| Compound | Space group | Case | Functional | Result |
|---|---|---|---|---|
| CoNiCu (110) surface | No. 107 | slab thickness = 8.8 Å | PBE | specific surface energy 2.03 J/m2 |
| MgCdZnO₃ | No. 8 | neutral Cd vacancy (site 1 of 2), 36-atom simulation cell | PBEsol | M_tot per cell 2 μ_B; largest on-site spin moment 0.260 μ_B |